Relaxed structures from a DFT study of the aqueous cleavage of the Zr-O bond of Zr(OH)F2-OZr(OH)3 (a cluster model of ZrO2) by HF; 3 further explicit waters

They can include metastable forms and fragments. Learned potentials proposed many of the starting structures.

The reactants' complex (3 F, 11 H, 8 O and 2 Zr atoms, singlet), relaxed in B3LYP-D4 in a continuum of water:
24
pbc="F F F"
O 2.009 1.154 -0.246
Zr 0.471 1.032 1.437
O 1.436 2.627 2.123
O 1.13 -0.787 1.942
O -0.756 0.921 -0.292
Zr -1.762 -0.939 -0.912
O -2.354 -1.11 0.957
F -3.242 0.075 -1.75
F -2.292 -2.68 -1.7
F 1.857 -0.696 -1.961
O 0.224 -1.931 -0.376
O -1.152 0.987 2.61
O -0.513 -0.426 -2.763
H 2.935 1.334 -0.023
H 1.163 3.136 2.9
H 2.032 -1.019 2.21
H -2.111 -0.507 1.689
H 1.999 0.427 -0.956
H -0.499 1.495 -1.032
H 0.54 -1.724 0.54
H 0.957 -1.592 -0.968
H -1.852 1.646 2.727
H -0.701 -0.931 -3.57
H 0.483 -0.492 -2.587

An intermediate (3 F, 11 H, 8 O and 2 Zr atoms, singlet), relaxed in B3LYP-D4 in a continuum of water:
24
pbc="F F F"
O -1.037 -1.113 0.739
Zr 0.807 -0.149 0.796
O 2.443 0.585 1.727
O 1.647 -1.14 -0.798
O 0.243 1.36 -0.349
Zr -0.795 1.679 -2.018
O -2.244 0.186 -1.114
F -1.963 3.166 -1.394
F 0.451 2.902 -2.98
F -1.911 1.236 -3.656
O 0.411 -0.08 -2.811
O 1.275 -2.042 2.145
O -0.208 0.688 2.739
H -1.543 -1.439 1.496
H 2.695 0.587 2.66
H 1.966 -2.053 -0.792
H -2.788 -0.376 -1.685
H -1.865 -0.393 -0.362
H 1.893 -1.971 2.889
H 0.039 -0.709 -3.447
H 0.925 -0.605 -2.111
H 0.554 -2.62 2.441
H 0.174 1.479 3.152
H -1.17 0.82 2.733

An intermediate (3 F, 11 H, 8 O and 2 Zr atoms, singlet), relaxed in B3LYP-D4 in a continuum of water:
24
pbc="F F F"
O -2.899 -0.754 -0.187
Zr -0.779 -1.159 0.727
O 1.171 -1.206 1.336
O -1.032 -3.122 0.467
O -0.479 0.973 0.319
Zr 1.065 2.206 -0.567
O 1.234 0.747 -2.022
F 2.673 3.163 -1.271
F 1.108 3.339 1.101
F -0.283 3.353 -1.469
O 2.492 0.885 0.619
O -1.736 -0.895 2.447
O -0.361 -1.176 -1.498
H -2.934 -0.506 -1.126
H 1.677 -2.029 1.395
H -0.88 -3.729 -0.269
H 2.067 0.46 -2.423
H -3.477 -0.127 0.277
H -1.172 1.497 0.75
H 2.042 0.029 0.94
H 2.917 1.283 1.395
H -2.65 -0.766 2.732
H -0.064 -2.016 -1.88
H 0.299 -0.45 -1.791

The reactants' complex (3 F, 11 H, 8 O and 2 Zr atoms, singlet), relaxed in B3LYP-D4 in a continuum of water:
24
pbc="F F F"
O 2.829 0.347 0.038
Zr 1.285 -1.21 0.002
O 2.52 -2.661 0.586
O 0.777 -0.869 -1.911
O 0.22 -0.027 1.109
Zr -1.589 0.836 0.911
O -1.252 0.805 -1.391
F -1.972 1.163 2.831
F -3.127 1.981 0.275
F 2.013 2.626 0.134
O -0.389 2.739 0.738
O -0.484 -2.596 0.246
O -2.497 -0.986 0.708
H 3.626 0.286 -0.51
H -1.35 -2.088 0.374
H 0.937 -1.399 -2.705
H -2.04 0.718 -1.949
H 2.505 1.351 0.065
H -0.646 -3.316 -0.384
H -0.772 3.534 0.336
H -0.568 0.177 -1.754
H 0.607 2.707 0.483
H -3.354 -1.147 0.288
H 2.722 -2.971 1.48
